First-principles data

| formula | case | theory | remark | lg of the substrate-to-substrate uptake rate ratio, W(110) divided by SiO2, T = 150 °C | lg of the substrate-to-substrate uptake rate ratio, W(110) divided by SiO2, T = 250 °C | lg of the substrate-to-substrate uptake rate ratio, W(110) divided by SiO2, T = 350 °C |
|---|---|---|---|---|---|---|
| clean W(110) compared with amorphous SiO2 with an OH density of 4.1 nm⁻² | initial uptake of HfCl4 after the inhibitor 1,3-diisopropylimidazol-2-ylidene (100 Pa; a layer with a one-molecule gap in each cell wherever it stays, which leaves SiO2 with none), precursor at 10 Pa | transition-state theory on r2SCAN+rVV10 (no better than guessing on published processes) | this method missed its lab check on sticking probabilities; first steps on ideal surfaces, not a film's selectivity; one patch of a glass that a learned potential made; the slab has a lower form; this approach missed its lab check on selectivity; uptake on SiO2 may be too high; uptake on W(110) may be too high | 0.0 | 0.0 | 0.0 |